Calculated properties

| compound | symmetry | case | functional | result |
|---|---|---|---|---|
| orthorhombic VCu3 | Pmmn, orthorhombic | - | HSE06 hybrid DFT | calculated E_gap 0.00 eV |
| Mn2AlB2 MAB phase | - | -1.2% isotropic strain within the (100) plane | optB88-vdW | magnetic moment 0.09 μ_B/atom |